PBEsol run on La-Pt-Al compound LaPt2Al2 [P4/mmm], constrained to the LaPt2Zn2 lattice (remark: without LO-TO splitting) finished: top optical phonon = 371 cm-1
HSE06 run on elpasolite-type Cs2NaAlF6, -2% biaxial strain parallel to (001) (remark: without LO-TO splitting) finished: top optical phonon = 531 cm-1
r2SCAN run on Sc-W-V compound ScWV4 [F-43m] (remark: without LO-TO splitting) finished: top optical phonon = 313 cm-1
PET-MAD-S 1.6 (machine-learned potential) run on CaTlAlS4 [Cmcm] (remark: without LO-TO splitting) finished: top optical phonon = 470 cm-1